Simulation summary

MgNi6AsP3 in Amm2, orthorhombic
functional: MACE-MPA-0 (machine-learned potential)
enthalpy of formation: -0.48 eV atom⁻¹

SrCuS2 in Cmcm
functional: r²SCAN
atomic volume: 23.1 Å³/atom

Rb2ZrBr6, thin (111)-oriented layer, film thickness ~12 Å, plane indexed on the ordered lattice, Cs replacing the outermost Rb atoms
functional: PBEsol+SOC
E_vac − E_CBM: 3.41 eV

ordered Rb0.2K0.8F in C2/m, monoclinic
functional: r²SCAN
remark: doubtful
hole effective mass (harmonic mean over directions): 2.929 m_0